Calculated properties

| Crystal | Symmetry | Method | Net magnetic moment [μB/atom] |
|---|---|---|---|
| TiNa2TeO6 | R3 | r²SCAN | 0.00 |
| Ni6MoTi | P-6m2 | GGA-PBEsol | 0.00 |
| CdAs2 | I4_122 | r2SCAN+D4 | 0.00 |
| VP2 | C2/m | r²SCAN | 0.00 |
| Sn4IrHf | P4/nbm | GGA-PBEsol | 0.00 |
| Sn5Ni4Li | P-6m2 | r²SCAN | 0.00 |
| CaTaN2 | Pmmn | r²SCAN | 0.00 |
| TlTh | Fm-3m | r²SCAN | 0.00 |
| Sn3MgLi2 | P-3m1 | r²SCAN | 0.00 |
| Pb2PdRh3Y2 | P-4m2 | r²SCAN | 0.12 |
| Sn2HfS6 | P-3m1 | r2SCAN+rVV10 | 0.00 |
| PbBaCl4 | I4_1/amd | r²SCAN | 0.00 |